HSE06-D3//r²SCAN+rVV10 predicts that Si(OEt)4 adsorbed on bare Si0.5Ge0.5(100), with buckled dimers (p(2×2)) (not dissociated, surface concentration 0.82E14 cm-2) (remark: the same calculation in r2SCAN+rVV10 missed its lab check; one random arrangement of the alloy) has an adsorption energy (negative if bound) of -1.75 eV. r2SCAN meta-GGA predicts that an In atom (with a share of the trapped electrons; neighbours O at 2.15, 2.29 and 2.39 Å; nearest metal Zn at 2.67 Å; 1.36 Å from the defect) at an O vacancy (charge 0; the missing O was bonded to 1 In, 1 Ga and 1 Zn; nearest metals In at 1.4 Å, Zn at 1.9 Å, Zn at 2.7 Å, Ga at 3.1 Å and In at 3.4 Å) in In-Ga-Zn oxide (amorphous, 4:2:3 metal atomic ratio) (remark: a learned potential made the glass) has a gain of s electrons in the atom's sphere (relative to the same atom without the defect) of 0.26.